Calculated properties

Calculations on Ba2YAlO5 [P21/m] with hybrid DFT (HSE06) yield a calculated electronic band gap of 5.09 eV. With r2SCANh, we obtain for Bi12In19IrO48 [R-3] (no spin) a calculated electronic band gap of 2.52 eV. With hybrid DFT (HSE06), we obtain for orthorhombic Tm3BO6 [Cmc21, no. 36] (remark: 4f levels left out) a calculated electronic band gap of 6.37 eV. Calculations on monoclinic ZnAlON [P21/c, no. 14] with DFT (r2SCAN) yield a calculated electronic band gap of 2.58 eV. With HSE06+D3, we obtain for orthorhombic CsLiZn2Al2Te6 [C2221, no. 20] a calculated electronic band gap of 1.77 eV. With r2SCAN+U, we obtain for monoclinic Ti25WO53 [C2, no. 5] a calculated electronic band gap of 1.83 eV. Calculations on cubic Hf3Zr2Nb3N8 [Im-3m, no. 229] with DFT (r2SCAN) yield a calculated electronic band gap of 0.00 eV. Calculations on monoclinic Ga5Al3SiO14 [Cm, no. 8] with DD-r2SCANH with spin-orbit coupling yield a calculated electronic band gap of 6.51 eV. With DFT (r2SCAN), we obtain for luzonite Ga3AlAs4 a calculated electronic band gap of 1.30 eV. In the lab, Ga0.75Al0.25As (alloy, F-43m) shows a band gap of 1.81 eV (film, 300 K, direct, reflectivity). With hybrid DFT (HSE06), we obtain for rhombohedral TlBiS2 (thallium bismuth sulfide) [R-3m, no. 166] a calculated electronic band gap of 0.84 eV. Measurements on it find a band gap of 0.4 eV. Calculations on orthorhombic Mn2Si [Cmcm, no. 63] with hybrid DFT (HSE06) yield a calculated electronic band gap of 0.00 eV. With hybrid DFT (HSE06), we obtain for Chevrel-phase MgMo3Se4 [P-1, no. 2] a calculated electronic band gap of 1.74 eV.